Calculated properties

Within HSE06 hybrid DFT, a Si monovacancy near the interface between HfO2 and Si(001) (3.0 Å into the Si from interface 2, the lower (001) face of Si against HfO2, at a site bonded to 4 Si) (remark: one site in one model; a nearby site is lower; a lower state of another sort isn't counted; not converged with the cell's size; this method missed its lab check; includes rebonding) is found to have an unrelaxed charge transition level (+2 → +1, initial-state geometry) with respect to the valence band top of Si of 0.22 eV, a lattice relaxation energy following the vertical +2 → +1 transition of 0.22 eV, an unrelaxed charge transition level (+1 → +2, initial-state geometry) with respect to the valence band top of Si of -0.31 eV, a lattice relaxation energy following the vertical +1 → +2 transition of 0.31 eV and a ΔQ between the relaxed geometries of charge states +2 and +1 of 8.6 amu^½ Å.

Within HSE06 hybrid DFT, a Si vacancy near the interface of nitrided SiO2 on Si(110) (2.7 Å from interface 1 into the Si, bonded to 4 Si atoms) (remark: one site in one model; one charge is only metastable; a nearby site is lower; a lower state of another sort isn't counted; includes a wider rearrangement of the stack; its rebonding leaves an atom further out short of a bond; not converged with the cell's size; this method missed its lab check) is found to have an unrelaxed charge transition level (+2 → +1, initial-state geometry) with respect to the valence band top of Si of 0.26 eV, a lattice relaxation energy following the vertical +2 → +1 transition of 0.36 eV and a ΔQ between the relaxed geometries of charge states +2 and +1 of 3.1 amu^½ Å.

interstitial hydrogen near the interface between Al2O3 and Si(001) (1.0 Å into amorphous Al2O3 from interface 2 (lower Si(001)/Al2O3 interface), bonded to 1 O at charge +1 and to 1 Si at charge -1) was studied in HSE06 hybrid DFT (remark: one site in one model; one charge is only metastable; its rebonding leaves an atom further out short of a bond; its depth differs with its charge; this method missed its lab check; includes rebonding), where its unrelaxed charge transition level (0 → -1, initial-state geometry) with respect to the valence band top of Si equals 1.03 eV, its lattice relaxation energy following the vertical 0 → -1 transition equals 1.39 eV and its ΔQ between the relaxed geometries of charge states 0 and -1 equals 9.0 amu^½ Å.